HfTiO4 (P21212), (010) surface, 7.6 Å film
functional: RPBE
electron affinity: 3.77 eV

MgTe (P63mc, No. 186)
functional: PBE0@PBE
calculated band gap: 3.80 eV
experiment: MgTe (zincblende, F-43m): band gap 3.4 eV (direct, low temperature)

fcc Pt
functional: revPBE
density of states within about 0.4 eV of the Fermi level: 1.463 states/eV per atom

α-PbO2-type SnO2(001), 7.9 Å thick film
functional: DFT-PBEsol
mean distance to the nearest neighbour: 2.017 Å
distance between the film's outermost nuclei: 7.088 Å
shortest distance between two atoms: 1.972 Å

LaAlTa2O8 (C2, No. 5)
functional: DFT-r2SCAN
lattice constant a: 6.666 Å
lattice constant b: 11.56 Å
lattice constant c: 4.950 Å

Sb4Se3Te3 (P1)
functional: r²SCAN+D4
calculated widest gap near the Fermi level: 0.354 eV
calculated gap between filled and empty levels: 0.354 eV
experiment: Sb2Se1.5Te1.5 (alloy): optical gap 0.09 eV (optical properties)

LiMg7 (P-6m2)
functional: DFT-r2SCAN
lattice constant a: 6.353 Å
lattice constant c: 5.066 Å

Sn3Ge5 (P-43m, No. 215)
functional: DFT-PBEsol
volume: 27.4 Å³/atom